Calculated properties

Tl₂Rb₂Te₃ (#12) / r2SCAN+rVV10 / volume-normalized absorption cross section of a small nanosphere in water (400–700 nm) 19 μm²/μm³ / volume-normalized absorption cross section of a small nanosphere in water (700–1350 nm) 2.3 μm²/μm³
PdLa (#62) / r2SCAN meta-GGA / volume-normalized absorption cross section of a small nanosphere in water (400–700 nm) 18 μm²/μm³ / volume-normalized absorption cross section of a small nanosphere in water (700–1350 nm) 6.7 μm²/μm³
TaMo7 (Pmmm) / r2SCAN meta-GGA / volume-normalized absorption cross section of a small nanosphere in water (400–700 nm) 9.4 μm²/μm³ / volume-normalized absorption cross section of a small nanosphere in water (700–1350 nm) 4.1 μm²/μm³
LaY5S6 (C2/m) / r2SCAN meta-GGA / volume-normalized absorption cross section of a small nanosphere in water (400–700 nm) 65 μm²/μm³ / volume-normalized absorption cross section of a small nanosphere in water (700–1350 nm) 2.9 μm²/μm³
Ga₂CoSc (#63) / r2SCAN meta-GGA / volume-normalized absorption cross section of a small nanosphere in water (400–700 nm) 16 μm²/μm³ / volume-normalized absorption cross section of a small nanosphere in water (700–1350 nm) 6.3 μm²/μm³
UHO (#216) / r2SCAN meta-GGA / volume-normalized absorption cross section of a small nanosphere in water (400–700 nm) 24 μm²/μm³ / volume-normalized absorption cross section of a small nanosphere in water (700–1350 nm) 14 μm²/μm³
AlZn₄Cu₃Y₂ (#115) / r2SCAN meta-GGA / volume-normalized absorption cross section of a small nanosphere in water (400–700 nm) 30 μm²/μm³ / volume-normalized absorption cross section of a small nanosphere in water (700–1350 nm) 2.8 μm²/μm³
Ca2MgCu (Cmcm) / r2SCAN meta-GGA / volume-normalized absorption cross section of a small nanosphere in water (400–700 nm) 39 μm²/μm³ / volume-normalized absorption cross section of a small nanosphere in water (700–1350 nm) 5.7 μm²/μm³